1. the gas-phase dissociative ionization e⁻ + Co(CO)(NO)(SMe2) → Co(CO)(NO) + Me2S⁺ + 2 e⁻: B2GP-PLYP-D3(BJ)//ωB97X-D3(BJ) (remark: not checked against measurements) thermochemical threshold energy at 0 K 9.88 eV
2. neutral loss of CF3 on electron ionization of gaseous Mg(CF3)2 (products: Mg(CF3)⁺ + CF3 + 2 e⁻): ωB97M-V//ωB97X-D3(BJ) (remark: not checked against measurements) thermochemical threshold energy at 0 K 10.33 eV